Calculated properties

crystal & case & theory & remark & energy relative to the wurtzite phase [meV per formula unit] \\
\hline
h-BN-like AlN with 6.25% Hf and 2.08% compensating vacancies on the cation sublattice, constrained to be planar & relaxed lattice parameters and positions (zero stress), one Al$_{44}$Hf$_3$N$_{48}$ SQS, no configurational averaging & r²SCAN+rVV10 & not checked against measurements & 176.4 \\
scandium-doped GaN, rocksalt phase, doping level 50% of cation sites & relaxed lattice parameters and positions (zero stress), one Ga$_{24}$Sc$_{24}$N$_{48}$ SQS, no configurational averaging & DFT-LDA & the same calculation in r2SCAN+rVV10 missed its lab check & 32.8 \\
rock salt Al0.67Sc0.33N with Ga on 25% of the cation sites & stress-free, one quasi-random Al20Sc16Ga12N48 cell & HSE06 on r²SCAN+rVV10 geometries & the same calculation in r2SCAN+rVV10 missed its lab check & 235.5 \\
zinc blende AlN with B on 16.7% of the cation sites & stress-free, one quasi-random Al40B8N48 cell & DFT-LDA & not checked against measurements & 67.1 \\
zinc blende GaN co-doped with 8.33% Sr and 8.33% Ti on the cation sites & relaxed lattice parameters and positions (zero stress), one Ga$_{40}$Sr$_4$Ti$_4$N$_{48}$ SQS, no configurational averaging & DFT (PBEsol) & not checked against measurements & 13.4 \\
aluminum-doped Ga$_{0.75}$Sc$_{0.25}$N, rocksalt phase, doping level 16.7% of cation sites & relaxed lattice parameters and positions (zero stress), one Ga$_{28}$Sc$_{12}$Al$_8$N$_{48}$ SQS, no configurational averaging & DFT-LDA & the same calculation in r2SCAN+rVV10 missed its lab check & 364.5 \\
indium-doped AlN, rocksalt phase, doping level 25% of cation sites & relaxed lattice parameters and positions (zero stress), one Al$_{36}$In$_{12}$N$_{48}$ SQS, no configurational averaging & HSE06 on r²SCAN+rVV10 geometries & the same calculation in r2SCAN+rVV10 missed its lab check & 537.3 \\
ZB AlN containing germanium dopants on 6.25% of cation sites and compensating cation vacancies at a site fraction of 2.08% & relaxed lattice parameters and positions (zero stress), one Al$_{44}$Ge$_3$N$_{48}$ SQS, no configurational averaging & HSE06 on r²SCAN+rVV10 geometries & not checked against measurements & 53.8 \\
zinc blende Ga0.75Sc0.25N with Al on 33.3% of the cation sites & stress-free, one quasi-random Ga20Al16Sc12N48 cell & DFT-LDA & not checked against measurements & 60.3 \\
scandium-doped AlN, rocksalt phase, doping level 50% of cation sites & relaxed lattice parameters and positions (zero stress), one Al$_{24}$Sc$_{24}$N$_{48}$ SQS, no configurational averaging & DFT (r2SCAN) & the same calculation in r2SCAN+rVV10 missed its lab check & -78.2 \\
h-BN-like Al$_{0.75}$Sc$_{0.25}$N with 6.25% Ge and 2.08% compensating vacancies on the cation sublattice, constrained to be planar & relaxed lattice parameters and positions (zero stress), one Al$_{32}$Sc$_{12}$Ge$_3$N$_{48}$ SQS, no configurational averaging & DFT (r2SCAN) & not checked against measurements & 147.9 \\
lutetium-doped GaN, rocksalt phase, doping level 41.7% of cation sites & relaxed lattice parameters and positions (zero stress), one Ga$_{28}$Lu$_{20}$N$_{48}$ SQS, no configurational averaging & r²SCAN+rVV10 & this method missed its lab check & 299.7 \\
rock salt Al0.75Sc0.25N with Be on 6.25% of the cation sites and compensating vacancies on 2.08% of the N sites & stress-free, one quasi-random Al33Sc12Be3N47 cell & DFT (PBEsol) & the same calculation in r2SCAN+rVV10 missed its lab check & 78.3 \\
zinc blende AlN co-doped with 25% Ca and 25% Si on the cation sites & relaxed lattice parameters and positions (zero stress), one Al$_{24}$Ca$_{12}$Si$_{12}$N$_{48}$ SQS, no configurational averaging & HSE06 on r²SCAN+rVV10 geometries & not checked against measurements & 121.5 \\
strontium-doped ZnO, rocksalt phase, doping level 8.33% of cation sites & relaxed lattice parameters and positions (zero stress), one Zn$_{44}$Sr$_4$O$_{48}$ SQS, no configurational averaging & HSE06 on r²SCAN+rVV10 geometries & the same calculation in r2SCAN+rVV10 missed its lab check & 254.6 \\
ZnO:Mg (layered hexagonal, planarity enforced, 50% of cation sites, adjacent (0001) planes filled sequentially) & fully relaxed Zn$_{24}$Mg$_{24}$O$_{48}$ supercell & DFT-LDA & not checked against measurements & 3.5 \\
ZB GaN containing hafnium dopants on 18.8% of cation sites and compensating cation vacancies at a site fraction of 6.25% & relaxed lattice parameters and positions (zero stress), one Ga$_{36}$Hf$_9$N$_{48}$ SQS, no configurational averaging & DFT (PBEsol) & not checked against measurements & 44.6 \\
sphalerite-type AlN with Yb occupying 25% of the cation sublattice & relaxed lattice parameters and positions (zero stress), one Al$_{36}$Yb$_{12}$N$_{48}$ SQS, no configurational averaging & DFT-LDA & not checked against measurements & 105.6 \\
GaN with 25% cation-site Y doping in the layered-hexagonal (h-BN-type) phase, layers held planar & relaxed lattice parameters and positions (zero stress), one Ga$_{36}$Y$_{12}$N$_{48}$ SQS, no configurational averaging & DFT (PBEsol) & not checked against measurements & 283.6 \\
GaN:Sc (layered hexagonal, planarity enforced, 41.7% of all cation sites, alternate (0001) planes doped) & fully relaxed Ga$_{28}$Sc$_{20}$N$_{48}$ supercell & DFT (r2SCAN) & not checked against measurements & 166.5 \\
layered hexagonal (held flat) Al0.83Sc0.17N with La on 12.5% of the cation sites & stress-free, one quasi-random Al34Sc8La6N48 cell & HSE06 on r²SCAN+rVV10 geometries & not checked against measurements & 193.5 \\
sphalerite-type Ga$_{0.75}$Sc$_{0.25}$N with Y occupying 8.33% of the cation sublattice & relaxed lattice parameters and positions (zero stress), one Ga$_{32}$Sc$_{12}$Y$_4$N$_{48}$ SQS, no configurational averaging & DFT (r2SCAN) & not checked against measurements & 69.8 \\
cubic (B1) AlN with 6.25% Be on the cation sublattice and 2.08% compensating vacancies on the N sublattice & relaxed lattice parameters and positions (zero stress), one Al$_{45}$Be$_3$N$_{47}$ SQS, no configurational averaging & DFT (PBEsol) & the same calculation in r2SCAN+rVV10 missed its lab check & 191.9 \\
rock salt GaN with Sc on 33.3% of the cation sites & stress-free, one quasi-random Ga32Sc16N48 cell & DFT-LDA & the same calculation in r2SCAN+rVV10 missed its lab check & 294.3 \\